Calculated properties

Calculations on the neutral point defect H<sub>i</sub> in Y<sub>2</sub>ZnAl in P4/mmm, No. 123 (pure-element reservoirs, 32-atom supercell) with DFT-PBEsol yield a formation enthalpy of -0.4 eV.